Calculations on Na$_{5}$YSb$_{4}$Te$_{10}$ (I4$_{1}$/a, tetragonal) with r²SCAN yield a modulus of rigidity of 20 GPa and an elastic modulus (E) of 50 GPa. With r2SCAN+rVV10, we obtain for ordered Mg$_{0.5}$Cd$_{0.5}$Te (Pna2$_{1}$, orthorhombic) a modulus of rigidity of 13 GPa and an elastic modulus (E) of 35 GPa. Calculations on Ta$_{6}$FeIr (Pm$\bar{3}$, cubic) with r²SCAN yield a modulus of rigidity of 113 GPa and an elastic modulus (E) of 291 GPa. With r2SCAN+rVV10, we obtain for Li2InAlTeSe3 (Pc) a modulus of rigidity of 16 GPa and an elastic modulus (E) of 41 GPa. Calculations on Ti$_{8}$Al$_{2}$Sn$_{3}$N$_{4}$ (Pm, monoclinic) with r²SCAN yield a modulus of rigidity of 99 GPa and an elastic modulus (E) of 245 GPa. With r2SCAN+rVV10, we obtain for Li2Ni12As7 (P-6) a modulus of rigidity of 31 GPa and an elastic modulus (E) of 87 GPa. Calculations on Cu2GeSe2S (Imm2) with r²SCAN yield a modulus of rigidity of 30 GPa and an elastic modulus (E) of 79 GPa. Calculations on Co$_{3}$CuSi$_{4}$ (R3, rhombohedral) with r²SCAN yield a modulus of rigidity of 94 GPa and an elastic modulus (E) of 247 GPa. With r2SCAN+rVV10, we obtain for Sr$_{3}$Pd$_{2}$B$_{2}$ON$_{2}$ (I4/mmm, tetragonal) a modulus of rigidity of 60 GPa and an elastic modulus (E) of 153 GPa. With r²SCAN, we obtain for Zn$_{5}$O$_{4}$F$_{2}$ (Cm, monoclinic) a modulus of rigidity of 18 GPa and an elastic modulus (E) of 49 GPa. With r²SCAN, we obtain for Ca3Al2Te2O12 (I41/acd) a modulus of rigidity of 65 GPa and an elastic modulus (E) of 159 GPa. Calculations on CaSn (Cmcm, orthorhombic) with r²SCAN yield a modulus of rigidity of 26 GPa and an elastic modulus (E) of 64 GPa.